Formula	Functional	Remark	Minimum energy thermochemically required for the reaction at 0 K [eV]
dissociative ionization of gas-phase CoClBr2 by electron impact to give CoClBr⁺ + Br + 2e⁻	CCSD(T)//ωB97X-D3(BJ)	not checked against measurements; some of this molecule's thresholds have a large triples correction	11.84
gas-phase dissociative electron attachment e⁻ + SH(OiPr) → SH + OiPr⁻	CCSD(T)//ωB97X-D3(BJ)	not checked against measurements	0.79
gas-phase dissociative electron attachment e⁻ + GeCl3(NMe2) → GeCl2(NMe2) + Cl⁻	r2SCAN-D4//ωB97X-D3(BJ)	not checked against measurements	0.04
gas-phase dissociative ionization e⁻ + InCl(NEtMe) → In(NEtMe)⁺ + Cl + 2 e⁻	ωB97M-V//ωB97X-D3(BJ)	not checked against measurements	9.27
electron-impact ion-pair formation from gas-phase AsF2Cl giving AsF2⁺ and Cl⁻	ωB97M-V//ωB97X-D3(BJ)	not checked against measurements	8.91
gas-phase dissociative ionization e⁻ + Sn(nBu)Cl2 → SnCl2 + nBu⁺ (rearranged) + 2 e⁻	PBE0-D3(BJ)//ωB97X-D3(BJ)	not checked against measurements	7.96
Cl⁺ fragment ion production via e⁻ + WSCl3 → WSCl2 + Cl⁺ + 2e⁻ in the gas phase	r2SCAN-D4//ωB97X-D3(BJ)	not checked against measurements; a ground state's spin is unsure	16.98
electron-attachment-induced cleavage of vapor-phase AlCl2 into neutral AlCl and the atomic chlorine anion	CCSD(T)//ωB97X-D3(BJ)	not checked against measurements	-0.57
gas-phase dissociative electron attachment e⁻ + SeHPh → SePh⁻ + H	ωB97M-V//ωB97X-D3(BJ)	not checked against measurements	0.83
the gas-phase dissociative ionization e⁻ + S(O)H2 → H2S⁺ + O + 2 e⁻	r2SCAN-D4//ωB97X-D3(BJ)	not checked against measurements	13.20
electron-attachment-induced cleavage of vapor-phase SiF(SH) into neutral Si(SH) and the atomic fluorine anion	B2GP-PLYP-D3(BJ)//ωB97X-D3(BJ)	not checked against measurements	2.72
gas-phase ion-pair formation e⁻ + LaCl2(SMe) → LaCl(SMe)⁺ + Cl⁻ + e⁻	B2GP-PLYP-D3(BJ)//ωB97X-D3(BJ)	not checked against measurements	7.30
F⁺ fragment ion production via e⁻ + Si(GeH3)F3 → Si(GeH3)F2 + F⁺ + 2e⁻ in the gas phase	B2GP-PLYP-D3(BJ)//ωB97X-D3(BJ)	not checked against measurements	24.12
gas-phase dissociative ionization e⁻ + MoCp2Br2 → MoCp2Br⁺ + Br + 2 e⁻	r2SCAN-D4//ωB97X-D3(BJ)	not checked against measurements; a ground state's spin is unsure	8.66
electron-impact ion-pair formation from gas-phase PH2I giving PH2⁺ and I⁻	r2SCAN-D4//ωB97X-D3(BJ)	not checked against measurements	9.24
gas-phase dissociative electron attachment e⁻ + Ge(OMe)3 → Ge(OMe)2 + OCH3⁻	ωB97M-V//ωB97X-D3(BJ)	not checked against measurements	-0.08